Simulation summary

## hydroxylated (101) surface of α-cristobalite SiO₂, 4.9 OH nm⁻², all single silanols, reaction O-ZnMe* + O3 → O-Zn(OOOMe)* (oxidant's insertion; following O-H* + ZnMe2 → O-ZnMe* + CH4; the grafted Zn is bonded to one O of the surface), slab model with a 1.63 nm² lateral cell
HSE06-D3(BJ)//r2SCAN+rVV10 results
remark: not checked against measurements; a spin crossing wasn't calculated; its electronic state is in doubt; one determinant describes ozone poorly; the surface has already gained unpaired spins
activation barrier (from the adsorbed state): 0.18 eV
overall barrier (largest rise from any state to a later one): 0.18 eV

## amorphous In-Zn-O with In:Zn = 2:1, O atom (bonded to 2 In and 2 Zn; 3.09 Å from the defect) at an O vacancy holding two H (charge 0; as two H on metals; the missing O was bonded to 1 In and 2 Zn; nearest metals Zn at 2.0 Å, In at 2.1 Å, Zn at 2.3 Å, In at 3.4 Å and In at 3.4 Å)
LAK on r2SCAN geometries results
remark: such values missed their lab check; a learned potential made the glass; the sign means little, as η is near 1
quadrupole coupling C_Q of ¹⁷O: 1.27 MHz